DFT results

GaAl7N8 in Cm, Cr on Ga's site, an ordered alloy | DFT-HSE06 (remark: this method missed its lab check on levels) | emission width at 300 K (electron capture at charge +1): 0.69 eV
clean (100) surface of silicon with p(2×2) ordering of buckled dimers, C atom (bonded to O and Co, and to Si of the surface) of intact adsorbed Co(CO)3(NO), coverage = 0.85/nm2 | PBEsol ΔSCF on r²SCAN+rVV10 geometries (remark: its lab check passed, but had no case like this; less sure, as electrons probably drifted into a level that the hole pulls down) | core-level C 1s binding energy (from the vacuum level of the adsorbate-free surface, calibrated to one measured line): 291.17 eV
clean platinum (111) surface, tetrakis(dimethylamido)hafnium adsorbed on a full inhibitor layer of acetylacetone (enol) (bound by Hacac → C5H7O2* + ½ H2; 2.4 per nm²), less one molecule per cell,, cell footprint 1.67 nm² | transition-state theory on optB88-vdW//r²SCAN+rVV10 (remark: not checked against measurements; with estimated vibrations) | Arrhenius activation energy of molecular desorption (250 °C): 1.23 eV | log10 of the rate constant of molecular desorption in s⁻¹ (150 °C): 4.4 | log10 of the rate constant of molecular desorption in s⁻¹ (250 °C): 7.2 | log10 of the rate constant of molecular desorption in s⁻¹ (350 °C): 9.1
Al in place of one Ir atom in the top plane of the Ir(100) surface | BEEF-vdW on rescaled rev-vdW-DF2 geometries (remark: the same calculation in rev-vdW-DF2 missed its lab check on pure metals; the real surface reconstructs, unlike this one) | substitution energy (Al taken from solid Al, Ir returned to solid Ir): -1.67 eV | segregation energy (from the like site 3.8 Å deep, negative if this site is favored): -0.36 eV
NiZrP₂ in No. 129, at the r2SCAN equilibrium geometry | r²SCAN + Boltzmann transport with a constant mean free path (remark: this method missed its lab check; the bands' parts of the mean Hall coefficient nearly cancel, so unequal scattering could change even its sign; so anisotropic that a polycrystal's value can lie far from the mean) | apparent carrier density from the size of the mean Hall coefficient at 295 K: 2.60 ×10²² cm⁻³ | Hall mobility at 295 K per nm of mean free path: 1.19 cm²/(V s)
amorphous Al₂O₃ with 7.2 OH per 100 Å² of surface, reaction FC6H4NH2 → C6H5FN* + H* (by N-H scission), cell footprint 1.11 nm² | r²SCAN+rVV10 (remark: one patch of a glass that a learned potential made; the slab has a lower form) | Bader charge of the reacting O atom at the transition state: -1.59 e | Bader charge of the reacting Al atom at the transition state: 2.58 e | Bader charge of the reacting N atom at the transition state: -1.42 e | Bader charge of the reacting H atom at the transition state: 0.57 e
strontium–molybdenum neutral-atom pair in isolation, lowest-energy state found, zero impact parameter, as a function of c.m. collision energy | scalar-relativistic r²SCAN (remark: not checked against measurements) | distance of closest approach (at 1 eV): 2.267 Å | distance of closest approach (at 3 eV): 1.982 Å | distance of closest approach (at 10 eV): 1.678 Å | distance of closest approach (at 30 eV): 1.436 Å | distance of closest approach (at 100 eV): 1.155 Å | distance of closest approach (at 300 eV): 0.909 Å
CH2NCH adsorbed on Ru/Si-terminated CsCl-type RuSi(110) | rev-vdW-DF2 | net Bader charge on the adsorbate: -0.89 e | work function change on adsorption (one adsorbate per 0.97 nm²): -0.70 eV | highest harmonic wavenumber of the adsorbate: 3133 cm-1